Within GGA-PBEsol, Ta$_{2}$CN [P3m1] is found to have an a of 3.233 Å, a unit-cell parameter c of 5.881 Å, a density ρ of 12.10 g/cm^3, a mean nearest-neighbour (NN) spacing of 2.030 Å and a shortest nearest-neighbor distance of 2.027 Å. Zn at the Li position (site 1 of 2) in Li$_{2}$TaNbO$_{6}$ [R3] (1 in 8) was studied in GGA-PBE, where its a equals 5.207 Å, its unit-cell parameter c equals 13.97 Å, its ⟨d$_{NN}$⟩ (dopant site, 6-fold coordination) equals 2.193 Å and its lattice volume change on a per-atom basis equals 0.767 %. YAgPb [P-62m] was studied in GGA-PBE, where its a equals 7.557 Å, its unit-cell parameter c equals 4.569 Å, its density ρ equals 8.905 g/cm^3, its mean nearest-neighbour (NN) spacing equals 3.010 Å and its shortest nearest-neighbor distance equals 2.905 Å. Within r²SCAN, Cd at the Al position (site 3 of 3) in Al$_{3}$GaO$_{6}$ [Cm] (1 in 12) is found to have an a of 11.96 Å, a cell parameter along the b axis of 2.982 Å, a unit-cell parameter c of 5.777 Å, a ⟨d$_{NN}$⟩ (dopant site, 4-fold coordination) of 2.060 Å and a lattice volume change on a per-atom basis of 2.917 %. I substituting for Se in Se [P3121] (1 in 27) was studied in PBE+D3(BJ), where its a equals 4.062 Å, its unit-cell parameter c equals 5.239 Å, its ⟨d$_{NN}$⟩ (dopant site, 2-fold coordination) equals 2.819 Å and its lattice volume change on a per-atom basis equals 1.786 %. Si substituting for Ga (next to 4 Bi) in Ga5P2Bi3 [Imm2] (20% Si) was studied in GGA-PBE, where its a equals 4.337 Å, its cell parameter along the b axis equals 21.65 Å, its unit-cell parameter c equals 5.960 Å, its ⟨d$_{NN}$⟩ (dopant site, 4-fold coordination) equals 2.722 Å and its lattice volume change on a per-atom basis equals 0.657 %. Within PBE+D3(BJ), P at the Se position (next to 3 Pt) in SnPtSe$_{4}$ [P$\bar{3}$m1] (6.25% P) is found to have an a of 3.818 Å, a unit-cell parameter c of 10.48 Å, a ⟨d$_{NN}$⟩ (dopant site, 3-fold coordination) of 2.401 Å and a lattice volume change on a per-atom basis of -2.163 %. RuPtO$_{4}$ [Cmmm] was studied in GGA-PBEsol, where its a equals 6.361 Å, its cell parameter along the b axis equals 6.366 Å and its unit-cell parameter c equals 3.136 Å. When PdSe2 (distorted pyrite-type orthorhombic, Pbca) is measured, the density is 6.77 g/cm³. PdSe$_{2}$ [Pa$\bar{3}$] was studied in GGA-PBEsol, where its a equals 6.155 Å, its density ρ equals 7.529 g/cm^3, its mean nearest-neighbour (NN) spacing equals 2.491 Å and its shortest nearest-neighbor distance equals 2.450 Å. A substitutional sulfur impurity at the phosphorus site (SP) in SnMg$_2$PCl$_3$ [P4/mmm] (substituted fraction x = 1/4) was studied in DFT-LDA, where its a equals 5.348 Å, its unit-cell parameter c equals 5.449 Å, its ⟨d$_{NN}$⟩ (dopant site, 6-fold coordination) equals 2.740 Å and its lattice volume change on a per-atom basis equals 1.357 %. Within GGA-PBE, Cu at the Mg position in spinel Mg$_{2}$SiO$_{4}$ (1 in 16) is found to have an a of 8.154 Å, a ⟨d$_{NN}$⟩ (dopant site, 6-fold coordination) of 2.120 Å and a lattice volume change on a per-atom basis of 0.172 %. Within GGA-PBEsol, As substituting for O (site 6 of 6) in W3MoO12 [P4] (1 in 24) is found to have an a of 5.308 Å, a unit-cell parameter c of 8.231 Å, a ⟨d$_{NN}$⟩ at the dopant site of 2.463 Å and a lattice volume change on a per-atom basis of 7.166 %.